Computed values

Within PET-OMat-S (machine-learned potential), ScAgSi2 (#129) (remark: without LO-TO splitting) is found to have a maximum zone-center phonon frequency (no LO-TO splitting) of 307 cm^-1.

ordered Zr0.2Ti0.8O2 (#164) was studied in rVV10 (remark: without LO-TO splitting), where its maximum zone-center phonon frequency (no LO-TO splitting) equals 617 cm^-1.

Within PET-OMAD-S (machine-learned potential), CdBe2S2Se (R3m) (remark: without LO-TO splitting) is found to have a maximum zone-center phonon frequency (no LO-TO splitting) of 591 cm^-1.

Ta2VCo3 (P63/mmc) was studied in MACE-MPA-0 (machine-learned potential) (remark: without LO-TO splitting), where its maximum zone-center phonon frequency (no LO-TO splitting) equals 281 cm^-1.

ScPtAg2 (#123) was studied in SevenNet-0 (machine-learned potential) (remark: without LO-TO splitting), where its maximum zone-center phonon frequency (no LO-TO splitting) equals 184 cm^-1.

CoPdS3 (#161) was studied in PET-OMAD-S (machine-learned potential) (remark: without LO-TO splitting), where its maximum zone-center phonon frequency (no LO-TO splitting) equals 387 cm^-1.

Zr3Si5C8 (#156) was studied in SevenNet-l3i5 (machine-learned potential) (remark: without LO-TO splitting), where its maximum zone-center phonon frequency (no LO-TO splitting) equals 834 cm^-1.

Sb2CuCS2 (P3m1) was studied in PBEsol (remark: without LO-TO splitting), where its maximum zone-center phonon frequency (no LO-TO splitting) equals 352 cm^-1.